compound	case	method	remark	result
gaseous SnMe(NMe2)2⁺	singlet, cation of: bis(dimethylamido)(methyl)tin	ωB97X-D3(BJ)	-	central atom–ligand distance d(Sn–C) 2.094 Å; central atom–ligand distance d(Sn–N) 1.937 Å; minimum bond angle θ(C–Sn–N) 120 deg; largest ∠C–Sn–N 121 deg; ∠N–Sn–N 119 deg
cleavage of the SnO–H bond in gas-phase Sn(O)H	-	B2GP-PLYP-D3(BJ)//ωB97X-D3(BJ)	not checked against measurements	energy required to break the bond at T = 0 K 0.36 eV
SiMe3(NMe2) adsorbed on bare bixbyite In2O3(111)	coverage 0.56 per nm², intact	r2SCAN+rVV10	not checked against measurements	ΔE_ads (negative means binding) -1.44 eV
regular Si-O bond near the boundary between an amorphous SiO2 layer and its amorphous InGaZnO4 underlayer (model 2)	2.1 Å into the amorphous SiO2 from interface 1, total charge 0, reaction: Si-O + H2O → Si-OH + H-O	r2SCAN + transition-state theory with a kT/h prefactor	one path at one site in one model; may include a change elsewhere in the stack; not checked against measurements	log10 kf (kf in s⁻¹, ZPE-corrected) at 125 °C -8.0; log10 kf (kf in s⁻¹, ZPE-corrected) at 400 °C 0.8; log10(k_reverse [s⁻¹]) at 125 °C, incl. ZPE -1.2; log10(k_reverse [s⁻¹]) at 400 °C, incl. ZPE 4.8
amorphous HfO2 with 6.7 OH/nm²	reaction O-H* + Hf(MeCp)2Me2 → O-Hf(MeCp)Me2* + MeCpH (Hf(MeCp)2Me2 = dimethylbis(methylcyclopentadienyl)hafnium) at a full inhibitor layer of aniline (bound by aniline + OH* → C6H6N* + H2O; 4.2 per nm²), less one molecule per cell,, 1.19 nm² cell, gas at 10 Pa	transition-state theory on HSE06-D3(BJ)//r2SCAN+rVV10	not checked against measurements; a surface atom is drawn up, over an unknown barrier; an unconfirmed saddle; one patch of a glass that a learned potential made; with estimated vibrations	lg(k/s⁻¹) for the reaction starting from the adsorbed state, 250 °C -17.8
the gas-phase reaction MoOCl2 → MoOCl + Cl	-	PBE0-D3(BJ)	-	reaction enthalpy at 298 K 426.9 kJ mol⁻¹; entropy change of the reaction at 298 K and 1 bar 130 J/(mol K)
W on Ta's site in amorphous Ta40W35Si25	mean over sites	RPBE on r2SCAN geometries	not checked against measurements; a learned potential made the glass; only 2 sites gave a value; sites were chosen for an easy hop of the host's atom	E_bind to an adjacent Ta vacancy (> 0 for attraction) -0.21 eV; migration energy for exchange with a neighbouring Ta vacancy 0.96 eV; vacancy-hop activation energy relative to Ta self-diffusion (migration barrier difference minus binding energy) 0.33 eV
the gas-phase ligand exchange Al(C2H5)3 + SiH2Cl2 → Al(C2H5)2Cl + SiH2ClCH2CH3	-	ωB97X-D3(BJ)	-	reaction entropy ΔSr (298 K, 1 bar) 9.0 J/(mol K); vibrational zero-point term in ΔrH 4.2 kJ mol⁻¹